DFT results

Formula	Space group	Method	Remark	Result
Ca2AsCl	P3m1	MS2	doubtful	hole effective mass (harmonic mean over directions) 1.022 m_e
Sn2S3Se	Cm, #8	r2SCAN+D3(BJ)-ATM	doubtful	hole effective mass (harmonic mean over directions) 0.562 m_e
Cu3BrI2	Imm2	PBE	-	hole effective mass (harmonic mean over directions) 0.456 m_e; shear modulus (VRH average) 14.10 GPa; E_Hill 37.82 GPa; Poisson's ratio (Voigt–Reuss–Hill average) 0.341; longitudinal wave velocity of the polycrystalline aggregate 3.271 km/s
Zn5HgS4Se2	Cm	PBEsol	-	hole effective mass (harmonic mean over directions) 0.262 m_e; ΔH_mix relative to Hg3S2Se (Cm) and Zn3S2Se (Cm) 4.080 meV per atom